Simulation summary

crystal & space group & functional & result \\
\hline
cubic Mg2Sc6C & Fm-3m & r2SCAN meta-GGA & spontaneous magnetization 0.034 T; spin polarization of the density of states at the Fermi level -42 % \\
monoclinic BaSeF & C2/m & r²SCAN+rVV10 & DOS effective mass md* of the conduction band 3.5 mₑ; conduction-band effective DOS at 300 K 1.6e+20 cm^-3; energy separation to the next conduction band 2.00 eV; hole eff. mass 2.6 mₑ; density of states effective mass of holes 6.7 mₑ; effective density of states at the valence band edge at 300 K 4.4e+20 cm^-3 \\